Computed values

Formula, Symmetry, System, Functional, Result
monoclinic Rb₂NbBr₂I₄, "C2/m, No. 12", "selenium-for-iodine substitution (SeI) (3-fold site), 1-in-16 replacement", HSE06, electronic density of states near the Fermi level (within about 0.4 eV) 0.281 states/eV per atom
triclinic Ag₃Zn₄Al₄, "P1̄, No. 2", "neutral hydrogen at an interstitial site (Hᵢ), pure-element reservoirs, 33-atom supercell", r2SCAN+rVV10, E_f 0.65 eV